Computed values

crystal; space group; case; theory; remark; vacuum work function [eV]
ZrPd2Cu; I4/mmm; (100) surface, 7.9 Å film; BEEF-vdW; -; 4.34
intermetallic RuPt2Al4; R-3m; (11-20)-oriented surface, 10.5 Å film; PBEsol; -; 4.90
intermetallic Au5Cu; -; film with its surfaces parallel to the (100) planes, about 10 Å thick, with Zn for the outermost Au; HSE06; doubtful: this k-mesh is coarse for a metal; 3.97
ScNiP; Pnma; (100) surface, 12.5 Å film; OFR2; -; 4.55
MgLaIrGe2; I-4m2; (100) surface, 12.5 Å film; HSE06; -; 3.58
rubidium copper telluride RbCuTe3; C2/c; (001)-oriented surface, 15.4 Å film; optB88-vdW; -; 4.79
CrFe2Pd8; C2/m; (100) surface, 13.2 Å film; rMS-RPBEl; not the ground state; 4.23
scandium bismuth selenide Sc6BiSe3; P21/m; (010)-oriented surface, 7.7 Å film; r2SCAN; -; 3.41
intermetallic Ti3Fe2Al; P4/mmm; (101)-oriented surface, 11.1 Å film; r2SCAN; -; 3.77
Ti2NbSn; Ama2; (110) surface, 8.5 Å film; HSE06; -; 3.80
MgSnP; R-3m; (10-11) surface, 7.6 Å film; MGGAC; -; 4.51
intermetallic Fe5Co6Ga; Immm; (001)-oriented surface, 17.9 Å film; optB86b-vdW; -; 5.15
niobium tungsten telluride NbW3Te8; -; freestanding sheet; r2SCAN; -; 4.90
intermetallic SrPtAl2; R-3m; (11-20)-oriented surface, 10.8 Å film; HSE06; -; 3.82
Rh3Pt7; -; (100) film, about 14 Å thick ({110} on the underlying cubic axes); PBEsol; -; 4.98
intermetallic NiCu3; P4/mmm; (110)-oriented surface, 8.8 Å film; mBEEF; -; 4.70
intermetallic Mg5Rh4Ga2; P-1; (001)-oriented surface, 7.5 Å film; LDA; -; 3.57
aluminum bismuth sulfide AlBiS2; R-3m; (11-20)-oriented surface, 8.7 Å film; r2SCAN; -; 4.90
niobium telluride Nb5Te4; I4/m; (101)-oriented surface, 13.7 Å film; SOGGA; -; 3.92
titanium molybdenum carbide Ti2MoC3; Pnma; (001)-oriented surface, 13.7 Å film; HSE06; -; 4.17
intermetallic AgCuAl; P21/m; (010)-oriented surface, 4.4 Å film; r2SCAN; -; 4.68
zirconium selenide Zr3Se4; C2/m; (110)-oriented surface, 10.4 Å film; PBEsol; -; 4.30
intermetallic Pt4AuCu; P4/mmm; (101)-oriented surface, 10.7 Å film; HSE06; -; 5.18
barium silver silicide BaAgSi; P213; (001)-oriented surface, 10.2 Å film; r2SCAN; -; 3.28
lanthanum iron silicide LaFe2Si; -; film with its surfaces parallel to the (11-20) planes, about 8 Å thick (on the ordered crystal's own axes), with Mn for the outermost Fe; HSE12s; doubtful; 3.67
Zr2PtSi2Ge; Pmn21; (100)-oriented surface, 4.0 Å film; PBEsol; -; 4.62
intermetallic Y2ZnIn; -; film with its surfaces parallel to the (110) planes, about 8 Å thick, with Ga for the outermost In; r2SCAN; -; 3.61
Zr2TiGa2; P4/mbm; (101) surface, 5.0 Å film; r2SCAN; doubtful; 3.96
TaAl6; I4/mmm; (001) surface, 14.3 Å film; r2SCAN+SOC; -; 4.43
WTiSiC3; P3m1; (11-20)-oriented surface, 6.3 Å film; PBEsol; -; 4.17
LaNiRuGe2; I-4m2; (100) surface, 12.2 Å film; HISS; -; 3.76
TaW2Mo; Fm-3m; (110) surface, 6.7 Å film; r2SCAN; -; 4.77